{"compound": "(0 0 1)-oriented CaYAgZn surface", "space_group": "P4mm", "system": "outermost layer a half layer of Ca, subsurface Zn and, on the other side, outermost layer a half layer of Ca, subsurface Ag", "method": "DFT (r2SCAN)", "mean surface energy [J/m²]": 1.07, "mean tensile surface stress averaged over directions [N/m]": 0.5}
{"compound": "(0001)-oriented AlB₂ surface", "space_group": "P6/mmm", "system": "outermost layer Al, subsurface 2 B and, on the other side, outermost layer 2 B, subsurface Al", "method": "DFT (r2SCAN)", "mean surface energy [J/m²]": 1.35, "mean tensile surface stress averaged over directions [N/m]": 2.0}
{"compound": "(0 0 1)-oriented GaTi₂V₂Se₈ surface", "space_group": "Imm2", "system": "outermost layer 2 Se, subsurface 2 Se and 2 Ti and, on the other side, outermost layer 2 Se, subsurface 2 Se and 2 V", "method": "DFT (r2SCAN)", "mean surface energy [J/m²]": 0.32, "mean tensile surface stress averaged over directions [N/m]": 1.2}
{"compound": "(1 1 0)-oriented AgMnSnS₄ surface", "space_group": "Imma", "system": "outermost layer a half layer of Ag, subsurface S", "method": "DFT (r2SCAN)", "mean surface energy [J/m²]": 0.45, "mean tensile surface stress averaged over directions [N/m]": 1.6}
{"compound": "(0 0 1)-oriented Ho₂Au₂Sn surface", "space_group": "P4₂/mnm", "system": "outermost layer a half layer of Au, subsurface Sn and, on the other side, outermost layer a half layer of Au, subsurface 2 Ho", "method": "DFT (r2SCAN)", "mean surface energy [J/m²]": 1.35, "mean tensile surface stress averaged over directions [N/m]": 0.8}
{"compound": "(1 1 1)-oriented Ba₃AlO surface", "space_group": "Pm-3m", "system": "outermost layer O, subsurface Ba₃Al and, on the other side, outermost layer Ba₃Al, subsurface O", "method": "r²SCAN+rVV10", "mean surface energy [J/m²]": 0.74, "mean tensile surface stress averaged over directions [N/m]": -0.1}
{"compound": "(11-20)-oriented Sr₃BiO₆ surface", "space_group": "R-3", "system": "outermost layer O, subsurface Sr and, on the other side, outermost layer O, subsurface 2 Sr", "method": "DFT (r2SCAN)", "mean surface energy [J/m²]": 0.74, "mean tensile surface stress averaged over directions [N/m]": 0.2}
{"compound": "(0 0 1)-oriented IrPt₃Si₄ surface", "space_group": "Pm", "system": "outermost layer Si, subsurface Pt and Ir and, on the other side, outermost layer Si, subsurface Pt, Pt, Si, Si and Ir", "method": "DFT (r2SCAN)", "mean surface energy [J/m²]": 1.82, "mean tensile surface stress averaged over directions [N/m]": 0.6}
{"compound": "(1 1 0)-oriented Th₃Tl₅ surface", "space_group": "Cmcm", "system": "outermost layer Tl, subsurface Tl and, on the other side, outermost layer Tl, subsurface 2 Th", "method": "DFT (r2SCAN)", "mean surface energy [J/m²]": 1.02, "mean tensile surface stress averaged over directions [N/m]": 0.5}
{"compound": "(1 0 0)-oriented ScTiRu₂ surface", "space_group": "Fm-3m", "system": "outermost layer 2 Ru, subsurface ScTi and, on the other side, outermost layer ScTi, subsurface 2 Ru", "method": "DFT (r2SCAN)", "mean surface energy [J/m²]": 2.76, "mean tensile surface stress averaged over directions [N/m]": 1.4}
{"compound": "C15 LaPt2", "space_group": "Fd-3m", "system": "(111) surface, ending in Pt over La and, on the other side, ending in La over 3 Pt", "method": "DFT (r2SCAN)", "mean surface energy [J/m²]": 1.47, "mean tensile surface stress averaged over directions [N/m]": 3.1}
{"compound": "(11-20)-oriented Ti₃Fe₂Ga₃ surface", "space_group": "P-62m", "system": "outermost layer 2 Fe, subsurface Ti and, on the other side, outermost layer 2 Ga, subsurface Ga", "method": "DFT (r2SCAN)", "mean surface energy [J/m²]": 1.66, "mean tensile surface stress averaged over directions [N/m]": 2.3}
{"compound": "CrNb3S6", "space_group": "P6322", "system": "(10-11) surface, ending in Nb over S, S, Nb, S and Cr and, on the other side, ending in S over S, Nb, S, S, Nb, S, S, Nb, S and Cr", "method": "DFT (r2SCAN)", "mean surface energy [J/m²]": 1.50, "mean tensile surface stress averaged over directions [N/m]": 0.6}
{"compound": "(10-10)-oriented MoAl₅ surface", "space_group": "P6₃22", "system": "outermost layer MoAl₃, subsurface MoAl₃ and, on the other side, outermost layer 4 Al, subsurface MoAl₃", "method": "DFT (r2SCAN)", "mean surface energy [J/m²]": 1.74, "mean tensile surface stress averaged over directions [N/m]": 0.9}
{"compound": "(10-10)-oriented EuZnGe surface", "space_group": "P6₃/mmc", "system": "outermost layer 2 Eu, subsurface ZnGe and, on the other side, outermost layer ZnGe, subsurface ZnGe", "method": "DFT (r2SCAN)", "mean surface energy [J/m²]": 1.26, "mean tensile surface stress averaged over directions [N/m]": 0.7}
{"compound": "(1 0 0)-oriented Ca₄AuSn₃ surface", "space_group": "P4/mmm", "system": "outermost layer Ca (out of 4 Ca), subsurface 2 Sn (out of AuSn₃) and 4 Ca and, on the other side, outermost layer AuSn (out of AuSn₃), subsurface 3 Ca (out of 4 Ca) and AuSn₃", "method": "DFT (r2SCAN)", "mean surface energy [J/m²]": 0.89, "mean tensile surface stress averaged over directions [N/m]": 0.3}
{"compound": "(0 0 1)-oriented ScMg₃Au₂ surface", "space_group": "Pmc2₁", "system": "outermost layer Mg, subsurface Sc and, on the other side, outermost layer Mg, subsurface Au", "method": "DFT (r2SCAN)", "mean surface energy [J/m²]": 1.05, "mean tensile surface stress averaged over directions [N/m]": 0.8}
{"compound": "La4GeSb2Se", "space_group": "P2/m", "system": "(10-1) surface, ending in La2GeSb over La and, on the other side, ending in La over SbSe", "method": "r²SCAN+rVV10", "mean surface energy [J/m²]": 0.72, "mean tensile surface stress averaged over directions [N/m]": 0.9}
{"compound": "(1 0 0)-oriented Sc₄Co₇Ge₆ surface", "space_group": "Im-3m", "system": "outermost layer Sc₄Co₂, subsurface Ge and, on the other side, outermost layer Ge, subsurface Co₅Ge₄", "method": "DFT (r2SCAN)", "mean surface energy [J/m²]": 2.08, "mean tensile surface stress averaged over directions [N/m]": 1.4}
{"compound": "(0 0 1)-oriented Sc₇AsS₅ surface", "space_group": "Cmcm", "system": "outermost layer S, subsurface Sc and S and, on the other side, outermost layer Sc, subsurface S", "method": "DFT (r2SCAN)", "mean surface energy [J/m²]": 1.04, "mean tensile surface stress averaged over directions [N/m]": 0.7}
{"compound": "(0 1 1)-oriented PBr₇ surface", "space_group": "Pnma", "system": "outermost layer a half layer of Br, subsurface Br, Br, 2 Br and Br and, on the other side, outermost layer a half layer of Br, subsurface Br, Br, PBr, Br, Br, PBr, Br, Br, 2 Br and Br", "method": "r²SCAN+rVV10", "mean surface energy [J/m²]": 0.17, "mean tensile surface stress averaged over directions [N/m]": 0.0}
{"compound": "(1 0 1)-oriented Ba₈As₅Se surface", "space_group": "I-4", "system": "outermost layer As, subsurface Ba and Se and, on the other side, outermost layer Ba, subsurface As, 2 Ba, As, Ba, As, Ba and As", "method": "r²SCAN+rVV10", "mean surface energy [J/m²]": 0.75, "mean tensile surface stress averaged over directions [N/m]": -0.3}
{"compound": "BeCdSn2P4", "space_group": "I-4", "system": "(121) surface, ending in half a plane of P over Sn", "method": "DFT (r2SCAN)", "mean surface energy [J/m²]": 0.82, "empty surface states below conduction bottom [eV]": 0.38, "mean tensile surface stress averaged over directions [N/m]": 1.1}
{"compound": "(1 1 0)-oriented Fe₈N surface", "space_group": "I4/mmm", "system": "outermost layer 4 Fe, subsurface Fe₄N and, on the other side, outermost layer Fe₄N, subsurface 4 Fe", "method": "DFT (r2SCAN)", "mean surface energy [J/m²]": 2.24, "mean tensile surface stress averaged over directions [N/m]": 1.6}